DFT results

CuAl2 (I4/mcm), randomly placed interstitial F atoms, 11.9 per 100 lattice sites; DFT (PBEsol) (remark: a cell changed shape, which a film might not allow); shortest distance from F to the nearest F 4.27 Å; shortest distance from F to the nearest Cu 3.18 Å; shortest distance from F to the nearest Al 1.78 Å; shortest distance from Cu to the nearest Cu 2.48 Å; shortest distance from Cu to the nearest Al 2.46 Å; shortest distance from Al to the nearest Al 2.63 Å
wolfram (W) (Im-3m, cubic), F randomly substituted for W, 6.0 defects per 100 lattice sites; DFT (PBEsol) (remark: many defects may have changed form on relaxing); shortest distance from F to the nearest F 2.16 Å; shortest distance from F to the nearest W 2.03 Å; shortest distance from W to the nearest W 2.46 Å